Calculations on orthorhombic RhMnAsO (Pmmn) (FM configuration) with DFT-PBEsol yield a density of states N(E) averaged over approximately E_F ± 0.4 eV of 0.484 states/eV per atom and a highest spin magnetic moment among all atomic sites of 3.875 μ_B.